Simulation summary

harmonic transition-state theory on optB88-vdW//rev-vdW-DF2 run on elementary step CH₃CCH* + * → CH₃C* + CH* on Si-terminated Mo₃Si(110) (remark: the same calculation in rev-vdW-DF2 missed its lab check on barriers) finished: decadic logarithm of the forward rate coefficient in s⁻¹ at 200 °C = 2.2, decadic logarithm of the forward rate coefficient in s⁻¹ at 300 °C = 4.2, decadic logarithm of the forward rate coefficient in s⁻¹ at 400 °C = 5.6, 300 °C reverse rate constant per site at unit coverages, log10(k/s⁻¹) = 7.4, log₁₀ of the surface reaction probability per collision from the gas phase at 300 °C = 0.0
transition-state theory on optB88-vdW//r2SCAN+rVV10 run on amorphous HfO2 with 6.7 OH per nm², reaction O-[C3H9Si]* + Hf(NMe2)4 → O-Hf(NMe2)3* + [C3H9Si]NMe2 (Hf(NMe2)4 = tetrakis(dimethylamido)hafnium) at a full inhibitor layer of chlorotrimethylsilane (bound by SiMe3Cl + H* → SiC3H9* + HCl; 2.5 per nm²), less one molecule per cell,, 1.19 nm² cell, gas at 10 Pa (remark: not checked against measurements; from a constrained structure, not a true saddle; one patch of a glass that a learned potential made; other bonds change too; with estimated vibrations) finished: log10 of the surface reaction rate constant relative to the adsorbed state, k in s⁻¹, T = 250 °C = -2.8
rev-vdW-DF2//r2SCAN+rVV10 run on bare molybdenum(110), tricarbonyl(cycloheptatriene)molybdenum adsorbed on a full inhibitor layer of trimethoxy(propyl)silane (bound by Si(nPr)(OMe)3 → SiC5H13O2* + CH2O* + ½ H2; 2.0 per nm²), less one molecule per cell,, in-plane cell area 1.54 nm² (remark: not checked against measurements; a structure isn't fully relaxed) finished: molecular E_ads, negative for exothermic adsorption = -2.06 eV
LC-ωPBE-D3(BJ)/SMD//B3LYP-D4 run on aqueous Ga-As scission with H₃PO₄ as the etching species (Ga(OH)₂(H₂O)-AsH₂ cluster for GaAs), 1 further explicit water, etchant at 1 mol/L, a path on which the metal first binds the new group (remark: this method missed its lab check; includes the metal's uptake of water; the metal may hold too few waters) finished: G(TS1) − G(separated reactants) for Ga–O formation at 25 °C = 10.3 kJ mol⁻¹, Gibbs free energy of the first intermediate (bond intact, new non-water ligand on the metal) relative to the separated reactants at 25 °C = -37.6 kJ mol⁻¹, free energy at 25 °C of the second activated complex (2 hydrogen transfers) relative to the sum of the individual reactant free energies = 11.5 kJ mol⁻¹, Gibbs energy of the 2nd intermediate with respect to the infinitely separated reactants at 25 °C (bond retained, new group other than water coordinated to the metal) = -20.3 kJ mol⁻¹, relative free energy of the product complex (PC) at 25 °C, with the sum of the isolated reactants set to zero = -31.9 kJ mol⁻¹
LAK on r2SCAN geometries run on InGaZnO₄ (amorphous, low density, 5.53 g/cm³), O atom (neighbours Ga at 1.85 Å (which has 4 O), In at 2.11 Å (4 O), In at 2.12 Å (5 O); 3.86 Å from the defect) at an O vacancy holding one H (charge +1; as H on metal; the missing O was bonded to 2 In and 1 Ga; nearest metals In at 2.0 Å, In at 2.2 Å, Ga at 2.9 Å, Ga at 3.1 Å and Zn at 3.2 Å) (remark: such values missed their lab check; a learned potential made the glass) finished: ¹⁷O quadrupole coupling C_Q (eQV_zz/h) = 3.95 MHz, asymmetry ηQ of the quadrupole coupling tensor = 0.44
DFT-r2SCAN run on amorphous In-Ga-Zn-O (In:Ga:Zn = 2:1:1), O atom (bonded to 2 In and 1 Ga; 2.77 Å from the defect) at interstitial H (charge -1; as a hydroxyl; nearest metals Ga at 2.4 Å, Zn at 2.5 Å, In at 2.6 Å, Zn at 2.7 Å and Ga at 3.1 Å) (remark: such values missed their lab check; a learned potential made the glass; metals trap two of the electrons, and in HSE06 such forms are almost never as stable as charge +1; includes a lasting rearrangement of the glass) finished: ¹⁷O quadrupole coupling C_Q (eQV_zz/h) = 4.53 MHz, asymmetry ηQ of the quadrupole coupling tensor = 0.37
ωB97M-V/SMD//B3LYP-D4 with 12 explicit outer waters run on aqueous [GaCl(OH)(H2O)4]⁺, octahedral, singlet finished: total IAO charge of the explicit outer hydration shell = 0.43 e
rev-vdW-DF2 run on reaction AlH(CH₃)₂F* + IrF₅* → Al(CH₃)₂F* + IrHF₅* on the Al/Ir-terminated IrAl(110) surface (remark: this method missed its lab check; a bond is so stretched that an adsorbate may be little more than its pieces; only an estimate, as no saddle converged; the top lies below the separated reactants or products) finished: activation barrier with respect to the separately adsorbed reactants = 0.76 eV
r2SCAN ΔSCF on r2SCAN+rVV10 geometries run on GaN(10-10), with one F on each top Ga and one H on each top N, surface Ga atom (bonded to F and 3 N; 1.6 Å below the surface's top heavy atom; one of 6 alike) (remark: its lab check passed, but had no case like this) finished: Ga 2p3/2 binding energy shift relative to the substrate peak = 0.23 eV, initial-state term of ΔEB(Ga 2p3/2) relative to the substrate line = -0.34 eV, final-state (screening) contribution to the Ga 2p3/2 binding energy shift from the substrate line = 0.57 eV
DFT (LDA) run on rocksalt MgO with 4 Mg replaced by Be in a supercell of 16 formula units, one quasi-random cell, (001) film clamped to the lattice of TiN, space group P1, pseudocubic axes a ≤ b (remark: the same calculation in PBEsol on the r2SCAN+rVV10 structure missed its lab check) finished: electronic contribution to the permittivity along a = 3.15, ε∞ (E ∥ b) = 3.16, ε∞ along c = 3.13
r2SCAN on r2SCAN+rVV10 geometries run on α-cristobalite SiO₂(101) slab with single (Q3) silanols at a coverage of 4.9 nm⁻², W atom (in C2H5F4W; bonded to 4 F and C, and to O of the surface) of the adsorbed product of the step O-WF5* + BEt3 → O-WEtF4* + BEt2F (earlier: WF6 binds at O-H and loses F as HF), areal coverage of 0.61 per square nanometer (remark: the product may have lower forms) finished: net Bader charge of the tungsten atom in the ground state = 3.10 e
r2SCAN+rVV10 run on atomic N adsorbed on Si(110), with one H on each top Si atom, surface concentration 0.80E14 cm-2 (remark: at best metastable, as a reacted form is lower in r2SCAN+rVV10; a bond of the surface opens) finished: closest bonding distance of adsorbate N to surface Si = 1.67 angstrom